DFT results

MnBaP₂O₇ [P1̄]
functional: r2SCAN+U
elastic constant C44: 29.5 GPa
elastic constant C55: 23.9 GPa
elastic constant C66: 22.9 GPa
elastic constant C14: -1.9 GPa
elastic constant C15: -0.1 GPa
elastic constant C16: 8.2 GPa

TiPdAuGa [F-43m]
functional: r2SCAN
wavelength of the reflectance dip: 630 nm
reflectivity at the bottom of the spectral dip: 41 %

GaAg₂Ca₂ [C2/m]
functional: r2SCAN
EFG Vzz (Ga): 5.33 ×10²¹ V/m²
(Vxx − Vyy)/Vzz at the Ga site: 0.41
magnitude of the Ga quadrupole coupling constant: 22.0 MHz
highest-frequency Ga NQR line: 11.3 MHz

Ni₄Nb₄Si₇ [I4/mmm]
functional: r2SCAN
closest Ni–Si contact distance: 2.32 Å
shortest Si–Si distance: 2.34 Å
closest Nb–Si contact distance: 2.60 Å

BeSn2F6 [C2/c]
functional: r2SCAN+rVV10
cell volume per atom: 14.9 Å^3/atom

AuS [C2/m]
functional: r2SCAN+rVV10
shear modulus: 12.9 GPa
elastic modulus: 34.4 GPa
Poisson's ratio σ: 0.33
density: 8.82 g/cm3
K: 28.1 GPa
elastic anisotropy index Aᵁ: 4.8

AuAg₂PS₄ [Fmm2]
functional: r2SCAN
closest P–S contact distance: 2.01 Å
closest Au–S contact distance: 2.32 Å
closest Ag–S contact distance: 2.54 Å

MnAg₂CsBr₈ [P1̄]
functional: HSE06
largest unsigned sphere-projected magnetic moment among manganese sites: 4.53 μ_B